Computed values

lanthanum oxyselenide (space group P-3m1, No. 164), -3% biaxial strain in the (0001) plane, other dimensions held | PET-OMat-S (machine-learned potential) | E(ε) − E(0) 26.78 meV atom⁻¹ | mean in-plane stress σ∥ (positive = tensile) -7.426 GPa
scandium thallium selenide ScTlSe2 (space group R-3m, No. 166), -2.4% uniaxial strain along [0001] | r²SCAN | cell volume per atom 25.9 Å³ per atom
SbAsSe2Te, 2D slab | PET-OMat-S+D3(BJ) (machine-learned potential) | softest optical mode frequency at q = 0 (negative if unstable) 51.54 cm^-1
Pb3CdSn2S6 (space group Cmmm) | GGA-PBEsol | DOS near EF (about ±0.4 eV) 0.060 states/eV per atom
Ir2Au2Ga3Al3 (space group Pm), +1.6% uniaxial strain along [001] | DFT-LDA | cell volume per atom 16.2 Å³ per atom
intermetallic CoAgSn2 (space group Pmn2_1, No. 31) | GGA-PBE | cell volume per atom 20.0 Å³ per atom
B2 cobalt aluminide | EAM (force field) | Voigt–Reuss–Hill shear modulus 30.33 GPa | VRH-averaged elastic modulus E 84.49 GPa | elastic stiffness constant C11 140.6 GPa | elastic stiffness constant C12 126.8 GPa | elastic stiffness constant C44 71.41 GPa [experiment: Young's modulus = 294 GPa (B2)]
tantalum zirconium carbide TaZrC (space group P3m1, No. 156), on the lattice of TaNbC | GGA-PBE | theoretical bandgap energy 0.00 eV
SnSb2Te4, 2D slab, +1.5% biaxial strain in its plane | DFT-LDA | electron effective mass 0.09 m0
SnZrSSe3, 2D slab, +3.6% uniaxial strain along a shortest lattice vector | HSE03 | electron affinity χ 6.33 eV
ordered W0.5Mo0.5 (space group Ama2, No. 40), -1.2% uniaxial strain along [010] | PET-OMat-S (machine-learned potential) | E(ε) − E(0) 1.845 meV atom⁻¹ | applied uniaxial stress (σ > 0 for tension) -3.020 GPa
GeSi2O6 (space group C222, No. 21) | r²SCAN | longest O bond length in the first coordination shell 1.724 Å
ZrHfO3Te, 2D slab, +2% uniaxial strain along a shortest lattice vector, other dimensions held | GGA-PBE (remark: doubtful) | electron affinity χ 4.25 eV
TiSi3C4 (space group P3m1, No. 156), +0.8% biaxial strain in the (0001) plane | GGA-PBEsol | E(ε) − E(0) 2.105 meV atom⁻¹ | mean in-plane stress σ∥ (positive = tensile) 3.817 GPa
ordered In0.5Ga0.5N (space group Cm, No. 8) | GGA-PBE | cell volume per atom 13.8 Å³ per atom
strontium ruthenium bismuth oxide Sr2RuBiO6 (space group P4/mmm, No. 123), on the lattice of Sr2RuNbO6 | GGA-PBE | DOS near EF (about ±0.2 eV) 0.335 states/eV per atom | highest spin moment of any atom 1.228 Bohr magnetons
Al2MgCSi (space group P3m1, No. 156), at 3 GPa | r²SCAN | length of lattice vector a 3.693 Å | c 6.195 Å | volumetric mass density 2.687 g/cm3 | average nearest-neighbor distance 2.254 Å | mean bond length between the Si site and its 7 nearest neighbours 2.523 Å
tungsten mononitride (space group P-6m2, No. 187), on the lattice of NbN | DFT-LDA | DOS near EF (about ±0.2 eV) 0.503 states/eV per atom | Fermi-surface average of vF 7.001 10⁵ m/s
CaF2-type cobalt disilicide, +1% biaxial strain in the (001) plane | SevenNet-l3i5 (machine-learned potential) | E(ε) − E(0) 0.730 meV atom⁻¹ | mean in-plane stress σ∥ (positive = tensile) 0.959 GPa
VWSe4 (space group P-6m2) | vdW-DF2 | DOS near EF (about ±0.2 eV) 0.141 states/eV per atom | DOS spin polarization near EF -46.96 % | highest spin moment of any atom 1.025 Bohr magnetons
ordered Si0.25Ge0.75O2 (space group Pmm2, No. 25) | RPBE | cell volume per atom 9.6 Å³ per atom
ordered MoS0.5Se0.5Te (space group Cm, No. 8) | rVV10 | E_f -0.45 eV atom⁻¹
TiO2(B) (space group C2/m) | Buckingham (force field) | Voigt–Reuss–Hill shear modulus 52.55 GPa | VRH-averaged elastic modulus E 143.9 GPa | Poisson's ratio (Hill) 0.370 | longitudinal sound velocity vl (polycrystalline) 8.284 km s⁻¹ | vt (polycrystal) 3.767 km s⁻¹ | Debye temperature from elastic wave velocities 553.2 K [experiment: TiO2 (phase not stated): Poisson's ratio = 0.28 (polycrystal, 298 K), transverse speed of sound = 5.15 km/s (isotropic average), Debye temperature = 760 K (limit as T approaches 0 K); TiO2 (rutile, P42/mnm): shear modulus = 111.5 GPa (polycrystal, 298 K), longitudinal speed of sound = 9400 m/s (average value); TiO2 (tetragonal): Young's modulus = 287 GPa (293 K, polycrystal average from single-crystal data)]
yttrium calcium selenide Y2CaSe4 (space group Fd-3m, No. 227) | revPBE | electron effective mass 0.52 m0